DFT results

* Ca8SnGeP2 (space group I4/mmm), at 1 GPa: r2SCAN density of states within about 0.4 eV of the Fermi level 0.356 states/eV per atom
* ZrCuGaSn (space group P-1, triclinic): optB88-vdW density of states within about 0.4 eV of the Fermi level 0.354 states/eV per atom
* Y₃LuCo₄C₄ (space group I-42m, tetragonal): BEEF-vdW density of states within about 0.4 eV of the Fermi level 0.655 states/eV per atom, spin polarisation near the Fermi level -29.93 %, largest spin moment on one atom 0.522 μB, energy of mixing from YCoC and LuCoC in the P42/mmc structure 0.951 meV/atom
* AlB2-type MgB2 (space group P6/mmm): PBEsol density of states within about 0.4 eV of the Fermi level 0.228 states/eV per atom